Computed values

Pb₃CdSe₃Te [R3m, no. 160] by GFN1-xTB (tight binding) → bulk elastic modulus 73 GPa
Pb₂SrHf₂O₇ [I4/mmm, no. 139] by WC → volume per atom 14.7 Å³/atom
In₂PBi [P3m1, no. 156] by DFT (PBEsol) → E_form 0.02 eV/atom
ordered HfS₁.₂₅Te₀.₇₅ [Pm, no. 6], -0.8% axial strain in the [100] direction by HISS+SOC (remark: doubtful) → theoretical minimum direct band gap 0.560 eV